[PBEsol ΔSCF on r2SCAN+rVV10 geometries] hydroxylated α-cristobalite SiO2(101) (single silanols, 4.9 OH/nm²), C atom (in C8H17N2Ni; bonded to H, N and 2 C; C-N 1.47 Å, C-C 1.52 to 1.53 Å) of the adsorbed product of the step O-H* + Ni(iPr-amd)2 → O-Ni(iPr-amd)* + HiPr-amd (iPr-amd = N,N'-diisopropylacetamidinato), surface concentration Γ = 0.61 nm⁻² (remark: not checked against measurements; the product may have lower forms): C 1s binding energy shift relative to C bonded to 4 H in gas-phase CH4 = 0.57 eV